Simulation summary

reaction Ni(dmap)2* → Ni(dmap)* + dmap* on Al-terminated NiAl(100), dmap: 1-dimethylamino-2-propoxide
functional: r2SCAN+rVV10//rev-vdW-DF2
remark: this method puts whole depositions too far uphill; a bond is so stretched that an adsorbate may be little more than its pieces
reaction energy with each species adsorbed separately: -0.75 eV